hafnon (hafnium(IV) silicate), Fe at the Hf position (FeHf), charge -2, spin 2, about D2d symmetry, nucleus: O with 1 Si at 1.60 Å, 1 Hf at 2.15 Å and 1 Fe at 2.16 Å, 2.16 Å from the atom with the most spin, mean of 4 alike | PBEsol on HSE06 geometries | isotropic ¹⁷O hyperfine coupling a: -12.8 MHz | axial ¹⁷O hyperfine coupling b (A∥ = a + 2b): -1.69 MHz | net spin on the atom (in its Voronoi cell): 0.035 electrons
(Be, Si)-codoped w-GaN with Be on 8.33% and Si on 8.33% of cation sites, stress-free, one Ga40Be4Si4N48 SQS, homogeneous ferroelectric reversal along the path through the layered-hexagonal nonpolar reference | DFT-LDA (remark: not checked against measurements) | switching barrier: 449.8 meV per formula unit | energy of the reversed state relative to the start, with the dopants left in place: -1.8 meV per formula unit | spontaneous polarization (half the charge switched along c): 140.3 μC/cm²
nickel monosilicide [Pnma, No. 62], vacancy-assisted Ir migration, Ni-site species + V_Ni pair, cell setting b < a < c, chemical-potential range cut off by elemental precipitation or spontaneous vacancies, stability against other compounds not imposed | RPBE on r²SCAN geometries (remark: the same calculation in r2SCAN missed its lab check; diffusion in real samples may be far faster) | activation energy of diffusion with equilibrium vacancies (Ni-rich): 4.51 eV | activation energy of diffusion with equilibrium vacancies (Si-rich): 3.59 eV
β-Si3N4 [P63/m], Al on Si's site next to interstitial H, net spin 1 μB at charge -1 and 0 μB at charge -2 | HSE06 + one-dimensional multiphonon theory (remark: one charge is never the lowest (negative U); it has rearranged away from the named sites; the pair isn't bound at some charges; one vibration describes it poorly; from an extrapolated curve; other routes probably dominate; depends on where the coupling is taken; such values missed their lab check badly, and real capture can be far faster) | direct multiphonon capture cross-section at 300 K (hole capture at charge -2): 2e-15 cm² | direct multiphonon capture cross-section at 150 K (hole capture at charge -2): 3.8e-15 cm² | direct multiphonon capture cross-section at 450 K (hole capture at charge -2): 1.7e-15 cm² | direct multiphonon capture coefficient at 300 K (hole capture at charge -2): 2.4e-08 cm³/s | activation energy of the capture cross-section near 300 K (hole capture at charge -2): -0.02 eV